Computed values

1. GaSiSb [P41212], (104) face: DFT (r2SCAN) surface energy 0.81 J/m2
2. Li2BaW2O8 [P21/c], (010) surface: DFT (r2SCAN) surface energy 0.44 J/m2